First-principles data

Calculations on the free, non-ionized zirconium atom (lowest unrestricted SCF solution found) with scalar-relativistic CCSD(T) yield a net number of unpaired spins of 2.
Calculations on an isolated pair of neutral Cl and K atoms (lowest electronic state found, spin-unrestricted) with scalar-relativistic CCSD(T) (remark: unlike r2SCAN's) yield a twice the total spin projection (2S_z) at 0.25 Å of 2, a twice the total spin projection (2S_z) at 0.7 Å of 2 and a twice the total spin projection (2S_z) at 1 Å of 0.00.